Computed values

HgMg3S4 [P-43m, cubic] by DFT (r2SCAN) -> mean κ_lat (T = 300 K) 5.662 W/(m K), directionally averaged lattice thermal conductivity at 300 K without isotope scattering 5.791 W/(m K)